Within DFT (LDA), AgLiO4Rb2Th (Cm) is found to have a me* of 0.69 m_0.